Relaxed structures from a DFT study of H2 adsorbed on Al/Co-terminated CoAl(110) precovered with 14.3 Al per nm²

They can include metastable forms and reference structures, such as a clean host or a free molecule. Learned potentials proposed many of the starting structures, and made any amorphous part.

A slab (Al45Co32H2), relaxed in rev-vdW-DF2 with the first 32 atoms held:
79
Lattice="9.8332 0 0 -3.2777 9.2708 0 0 0 25" pbc="T T F"
Al 0 0 6
Co 2.458 0 6
Al 4.917 0 6
Co 7.375 0 6
Co -0.819 2.318 6
Al 1.639 2.318 6
Co 4.097 2.318 6
Al 6.555 2.318 6
Al -1.639 4.635 6
Co 0.819 4.635 6
Al 3.278 4.635 6
Co 5.736 4.635 6
Co -2.458 6.953 6
Al 0 6.953 6
Co 2.458 6.953 6
Al 4.917 6.953 6
Co 0.819 1.159 8.007
Al 3.278 1.159 8.007
Co 5.736 1.159 8.007
Al 8.194 1.159 8.007
Al 0 3.477 8.007
Co 2.458 3.477 8.007
Al 4.917 3.477 8.007
Co 7.375 3.477 8.007
Co -0.819 5.794 8.007
Al 1.639 5.794 8.007
Co 4.097 5.794 8.007
Al 6.555 5.794 8.007
Al -1.639 8.112 8.007
Co 0.819 8.112 8.007
Al 3.278 8.112 8.007
Co 5.736 8.112 8.007
Al 0.005 0 10.016
Co 2.458 -0.001 10.011
Co -0.82 2.318 10.006
Al 1.636 2.314 10.015
Co 4.097 2.318 10.008
Al 6.558 2.321 10.016
Co 0.816 4.638 10.002
Al 3.28 4.639 10.016
Co 5.736 4.636 10.012
Al 8.189 4.635 10.016
Al 4.918 6.948 10.017
Co -2.458 6.953 10.01
Al -0.001 6.958 10.017
Co 2.458 6.953 10.007
Al 1.636 9.267 10.016
Co 4.1 9.268 10.002
Al 3.282 1.165 12.025
Co 5.748 1.15 12.02
Al 8.208 1.156 12.012
Al -0.014 3.48 12.013
Co 2.445 3.485 12.02
Al 4.911 3.469 12.024
Co -0.82 5.795 12.04
Al 1.631 5.806 12.013
Al 6.565 5.809 12.038
Al -1.649 8.098 12.039
Al 3.286 8.1 12.014
Co 5.737 8.112 12.04
Co 0.832 1.145 12.059
Co 7.362 3.491 12.061
Co 4.114 5.787 12.064
Co 0.802 8.119 12.062
Al 6.657 2.162 14.021
Al 1.537 2.47 14.02
Al 3.094 4.677 14.022
Al 1.819 9.227 14.021
Al -1.543 4.668 14.064
Al 0.004 6.849 14.064
Al 4.916 7.059 14.065
Al 6.457 9.243 14.064
Al 2.476 0.022 14.613
Al 5.716 4.612 14.607
Al 4.097 2.317 14.728
Al -0.821 2.321 15.04
Al 2.461 6.953 15.041
H 8.903 1.407 18.193
H 8.857 2.108 18.462

A slab (Al45Co32H2), relaxed in rev-vdW-DF2 with the first 32 atoms held:
79
Lattice="9.8332 0 0 -3.2777 9.2708 0 0 0 25" pbc="T T F"
Al 0 0 6
Co 2.458 0 6
Al 4.917 0 6
Co 7.375 0 6
Co -0.819 2.318 6
Al 1.639 2.318 6
Co 4.097 2.318 6
Al 6.555 2.318 6
Al -1.639 4.635 6
Co 0.819 4.635 6
Al 3.278 4.635 6
Co 5.736 4.635 6
Co -2.458 6.953 6
Al 0 6.953 6
Co 2.458 6.953 6
Al 4.917 6.953 6
Co 0.819 1.159 8.007
Al 3.278 1.159 8.007
Co 5.736 1.159 8.007
Al 8.194 1.159 8.007
Al 0 3.477 8.007
Co 2.458 3.477 8.007
Al 4.917 3.477 8.007
Co 7.375 3.477 8.007
Co -0.819 5.794 8.007
Al 1.639 5.794 8.007
Co 4.097 5.794 8.007
Al 6.555 5.794 8.007
Al -1.639 8.112 8.007
Co 0.819 8.112 8.007
Al 3.278 8.112 8.007
Co 5.736 8.112 8.007
Al 0.005 0 10.016
Co 2.458 0 10.012
Co -0.82 2.318 10.007
Al 1.636 2.314 10.016
Co 4.097 2.318 10.008
Al 6.558 2.322 10.016
Co 0.816 4.638 10.002
Al 3.28 4.639 10.016
Co 5.736 4.636 10.012
Al 8.189 4.635 10.016
Al 4.918 6.948 10.016
Co -2.458 6.953 10.009
Al -0.001 6.958 10.016
Co 2.458 6.953 10.007
Al 1.636 9.267 10.015
Co 4.1 9.269 10.002
Co 5.748 1.15 12.019
Al 3.282 1.166 12.025
Al 8.208 1.155 12.013
Al -0.014 3.48 12.013
Co 2.446 3.486 12.019
Al 4.912 3.47 12.025
Co -0.82 5.795 12.039
Al 1.631 5.806 12.013
Al 6.565 5.808 12.038
Al -1.649 8.098 12.038
Al 3.286 8.1 12.013
Co 5.737 8.112 12.039
Co 0.832 1.145 12.062
Co 7.362 3.491 12.062
Co 4.114 5.787 12.062
Co 0.802 8.119 12.062
Al 6.656 2.162 14.021
Al 1.537 2.473 14.021
Al 3.097 4.679 14.021
Al 1.819 9.227 14.021
Al -1.54 4.668 14.064
Al 0.003 6.85 14.064
Al 4.914 7.057 14.064
Al 6.457 9.24 14.064
Al 2.474 0.024 14.611
Al 5.719 4.612 14.61
Al 4.097 2.318 14.73
Al -0.82 2.319 15.043
Al 2.459 6.953 15.044
H -2.46 7.018 17.283
H -2.461 7.034 18.036

A slab (Al45Co32H2), relaxed in rev-vdW-DF2 with the first 32 atoms held:
79
Lattice="9.8332 0 0 -3.2777 9.2708 0 0 0 25" pbc="T T F"
Al 0 0 6
Co 2.458 0 6
Al 4.917 0 6
Co 7.375 0 6
Co -0.819 2.318 6
Al 1.639 2.318 6
Co 4.097 2.318 6
Al 6.555 2.318 6
Al -1.639 4.635 6
Co 0.819 4.635 6
Al 3.278 4.635 6
Co 5.736 4.635 6
Co -2.458 6.953 6
Al 0 6.953 6
Co 2.458 6.953 6
Al 4.917 6.953 6
Co 0.819 1.159 8.007
Al 3.278 1.159 8.007
Co 5.736 1.159 8.007
Al 8.194 1.159 8.007
Al 0 3.477 8.007
Co 2.458 3.477 8.007
Al 4.917 3.477 8.007
Co 7.375 3.477 8.007
Co -0.819 5.794 8.007
Al 1.639 5.794 8.007
Co 4.097 5.794 8.007
Al 6.555 5.794 8.007
Al -1.639 8.112 8.007
Co 0.819 8.112 8.007
Al 3.278 8.112 8.007
Co 5.736 8.112 8.007
Al 0.005 0 10.017
Co 2.458 -0.001 10.012
Co -0.82 2.318 10.007
Al 1.636 2.314 10.015
Co 4.097 2.318 10.008
Al 6.558 2.321 10.016
Co 0.816 4.638 10.002
Al 3.28 4.639 10.015
Co 5.736 4.636 10.012
Al 8.189 4.635 10.016
Al 4.918 6.948 10.016
Co -2.458 6.953 10.01
Al -0.002 6.958 10.017
Co 2.458 6.953 10.007
Al 1.636 9.267 10.016
Co 4.1 9.268 10.003
Al 3.283 1.166 12.025
Co 5.749 1.15 12.02
Al 8.208 1.155 12.014
Al -0.014 3.48 12.012
Co 2.446 3.486 12.018
Al 4.912 3.47 12.025
Co -0.821 5.795 12.04
Al 1.63 5.806 12.013
Al 6.565 5.808 12.039
Al -1.649 8.098 12.038
Al 3.285 8.1 12.013
Co 5.737 8.111 12.04
Co 0.832 1.145 12.062
Co 7.363 3.49 12.062
Co 4.114 5.787 12.061
Co 0.802 8.119 12.063
Al 6.656 2.163 14.021
Al 1.538 2.475 14.02
Al 3.097 4.679 14.02
Al 1.82 9.228 14.021
Al -1.54 4.666 14.064
Al 0.002 6.849 14.064
Al 4.912 7.055 14.064
Al 6.458 9.238 14.064
Al 2.475 0.024 14.611
Al 5.719 4.612 14.614
Al 4.096 2.318 14.731
Al -0.819 2.316 15.042
Al 2.457 6.953 15.043
H 1.183 4.319 17.377
H 1.122 4.338 18.127

A slab (Al45Co32H2), relaxed in rev-vdW-DF2 with the first 32 atoms held:
79
Lattice="9.8332 0 0 -3.2777 9.2708 0 0 0 25" pbc="T T F"
Al 0 0 6
Co 2.458 0 6
Al 4.917 0 6
Co 7.375 0 6
Co -0.819 2.318 6
Al 1.639 2.318 6
Co 4.097 2.318 6
Al 6.555 2.318 6
Al -1.639 4.635 6
Co 0.819 4.635 6
Al 3.278 4.635 6
Co 5.736 4.635 6
Co -2.458 6.953 6
Al 0 6.953 6
Co 2.458 6.953 6
Al 4.917 6.953 6
Co 0.819 1.159 8.007
Al 3.278 1.159 8.007
Co 5.736 1.159 8.007
Al 8.194 1.159 8.007
Al 0 3.477 8.007
Co 2.458 3.477 8.007
Al 4.917 3.477 8.007
Co 7.375 3.477 8.007
Co -0.819 5.794 8.007
Al 1.639 5.794 8.007
Co 4.097 5.794 8.007
Al 6.555 5.794 8.007
Al -1.639 8.112 8.007
Co 0.819 8.112 8.007
Al 3.278 8.112 8.007
Co 5.736 8.112 8.007
Al 0.005 0 10.016
Co 2.458 0 10.012
Co -0.819 2.318 10.007
Al 1.636 2.314 10.016
Co 4.097 2.318 10.009
Al 6.558 2.321 10.015
Co 0.816 4.638 10.002
Al 3.28 4.639 10.015
Co 5.736 4.636 10.011
Al 8.19 4.635 10.016
Al 4.918 6.948 10.016
Co -2.458 6.953 10.009
Al -0.001 6.958 10.016
Co 2.458 6.953 10.007
Al 1.636 9.267 10.016
Co 4.1 9.269 10.002
Al 3.283 1.166 12.025
Co 5.749 1.15 12.02
Al 8.208 1.155 12.014
Al -0.014 3.48 12.013
Co 2.446 3.486 12.02
Al 4.912 3.47 12.025
Co -0.82 5.794 12.039
Al 1.631 5.806 12.014
Al 6.565 5.808 12.038
Al -1.649 8.098 12.038
Al 3.285 8.1 12.013
Co 5.737 8.111 12.039
Co 0.832 1.145 12.063
Co 7.363 3.49 12.061
Co 4.114 5.787 12.061
Co 0.802 8.119 12.063
Al 6.657 2.163 14.021
Al 1.538 2.475 14.021
Al 3.098 4.68 14.021
Al 1.82 9.228 14.021
Al -1.541 4.666 14.064
Al 0.001 6.849 14.064
Al 4.912 7.056 14.063
Al 6.457 9.237 14.064
Al 2.475 0.024 14.609
Al 5.72 4.612 14.614
Al 4.097 2.318 14.729
Al -0.819 2.316 15.043
Al 2.456 6.953 15.043
H -2.422 6.951 17.293
H -2.446 6.948 18.045

A slab (Al45Co32H2), relaxed in rev-vdW-DF2 with the first 32 atoms held:
79
Lattice="9.8332 0 0 -3.2777 9.2708 0 0 0 25" pbc="T T F"
Al 0 0 6
Co 2.458 0 6
Al 4.917 0 6
Co 7.375 0 6
Co -0.819 2.318 6
Al 1.639 2.318 6
Co 4.097 2.318 6
Al 6.555 2.318 6
Al -1.639 4.635 6
Co 0.819 4.635 6
Al 3.278 4.635 6
Co 5.736 4.635 6
Co -2.458 6.953 6
Al 0 6.953 6
Co 2.458 6.953 6
Al 4.917 6.953 6
Co 0.819 1.159 8.007
Al 3.278 1.159 8.007
Co 5.736 1.159 8.007
Al 8.194 1.159 8.007
Al 0 3.477 8.007
Co 2.458 3.477 8.007
Al 4.917 3.477 8.007
Co 7.375 3.477 8.007
Co -0.819 5.794 8.007
Al 1.639 5.794 8.007
Co 4.097 5.794 8.007
Al 6.555 5.794 8.007
Al -1.639 8.112 8.007
Co 0.819 8.112 8.007
Al 3.278 8.112 8.007
Co 5.736 8.112 8.007
Al 0.005 0 10.016
Co 2.458 -0.001 10.012
Co -0.82 2.318 10.007
Al 1.636 2.314 10.015
Co 4.097 2.318 10.008
Al 6.558 2.321 10.016
Co 0.816 4.638 10.002
Al 3.28 4.639 10.015
Co 5.736 4.636 10.012
Al 8.189 4.635 10.016
Al 4.918 6.948 10.017
Co -2.458 6.953 10.01
Al -0.001 6.958 10.016
Co 2.458 6.953 10.007
Al 1.636 9.267 10.016
Co 4.1 9.268 10.003
Co 5.749 1.15 12.02
Al 3.283 1.166 12.025
Al 8.208 1.155 12.013
Al -0.014 3.48 12.013
Co 2.446 3.485 12.018
Al 4.911 3.469 12.025
Co -0.82 5.795 12.039
Al 1.631 5.806 12.012
Al 6.565 5.808 12.038
Al -1.648 8.098 12.039
Al 3.286 8.1 12.014
Co 5.737 8.111 12.04
Co 0.832 1.145 12.061
Co 7.362 3.49 12.063
Co 4.114 5.787 12.062
Co 0.802 8.119 12.062
Al 6.656 2.161 14.021
Al 1.538 2.473 14.019
Al 3.096 4.678 14.02
Al 1.819 9.227 14.021
Al -1.539 4.667 14.064
Al 0.005 6.849 14.064
Al 4.914 7.056 14.064
Al 6.458 9.24 14.064
Al 2.475 0.023 14.613
Al 5.719 4.611 14.611
Al 4.097 2.318 14.73
Al -0.819 2.318 15.043
Al 2.46 6.953 15.043
H 1.194 4.355 17.351
H 1.123 4.396 18.1
